DFT-r2SCAN run on KBPO₄F in Cc, no. 9, (010) slab finished: surface energy γ = 0.84 J/m^2
r²SCAN+rVV10 run on orthorhombic Sb₂Se₃ in Pnma, no. 62, (101) slab finished: surface energy γ = 0.27 J/m^2
DFT-PBEsol run on GaCr₂V₃ in P3̄m1, no. 164, (101̄1) slab, NSP calculation finished: surface energy γ = 3.04 J/m^2
DFT-r2SCAN run on Fe₂W in P6₃/mmc, no. 194, (202̄3) slab finished: surface energy γ = 3.04 J/m^2
DFT-r2SCAN run on Al₂SrAs₂O₇ in R32, no. 155, (101̄1) slab finished: surface energy γ = 0.76 J/m^2
DFT-r2SCAN run on MnMo₅Ta₆ in Immm, no. 71, (011) slab finished: surface energy γ = 3.08 J/m^2
DFT-r2SCAN run on La₂CaTe₄ in I4̄2d, no. 122, (001) slab finished: surface energy γ = 0.52 J/m^2
DFT-r2SCAN run on Ta6Co16Ge7 in Fm-3m, (100) surface finished: surface energy γ = 2.36 J/m^2
r²SCAN+rVV10 run on SiI₂Br in C2/m, no. 12, (131̄) slab finished: surface energy γ = 0.12 J/m^2
DFT-r2SCAN run on BeKPO₄ in Pna2₁, no. 33, (010) slab finished: surface energy γ = 0.64 J/m^2
DFT-r2SCAN run on Ti₅Te₄ in I4/m, no. 87, (310) slab finished: surface energy γ = 0.41 J/m^2
r²SCAN+rVV10 run on Mg₄TeSe₃ in Pmn2₁, no. 31, (110) slab finished: surface energy γ = 0.55 J/m^2
DFT-r2SCAN run on ZnTiHfN in Cmcm, no. 63, (010) slab finished: surface energy γ = 1.65 J/m^2
DFT-r2SCAN run on CuAl2-type Ta2Ni in I4/mcm, (301) surface, no spin finished: surface energy γ = 3.06 J/m^2
DFT-r2SCAN run on Ti3AlC2 in P63/mmc, (20-21) surface finished: surface energy γ = 2.26 J/m^2
r²SCAN+rVV10 run on Ga₂SiSe in I4̄2d, no. 122, (102) slab finished: surface energy γ = 0.91 J/m^2
DFT-r2SCAN run on Sr4LaO(BO3)3 in Cm, (010) surface (remark: perhaps lowered by a distortion) finished: surface energy γ = 1.89 J/m^2
DFT-r2SCAN run on C15 HfCo2 in Fd-3m, (211) surface finished: surface energy γ = 2.61 J/m^2
r²SCAN+rVV10 run on chalcopyrite ZnGeSb2 in I-42d, (110) surface finished: surface energy γ = 0.71 J/m^2
r²SCAN+rVV10 run on CON₆ in Pnma, no. 62, (012) slab finished: surface energy γ = 0.14 J/m^2
DFT-r2SCAN run on ZrCu₄Se₄ in I4̄2m, no. 121, (213) slab (remark: may be polar) finished: surface energy γ = 0.56 J/m^2
DFT-r2SCAN run on Fe2MnGa in Immm, (110) surface finished: surface energy γ = 1.87 J/m^2
DFT-r2SCAN run on ZnMgS₂ in P4̄m2, no. 115, (112) slab finished: surface energy γ = 0.60 J/m^2
DFT-r2SCAN run on Cu₅Pd₃ in Im3̄m, no. 229, (110) slab finished: surface energy γ = 1.59 J/m^2